{"compound": "CrSi2", "space_group": "I4/mmm", "system": "(110) surface, 8.6 Å film", "method": "r²SCAN", "remark": "doubtful", "vacuum work function [eV]": 4.25, "lab value": "CrSi2 (C40, P6222): work function 3.9 eV"}
{"compound": "HfSn", "system": "(11-20) film, about 8 Å thick, with Li for the outermost Hf", "method": "LDA", "vacuum work function [eV]": 3.65}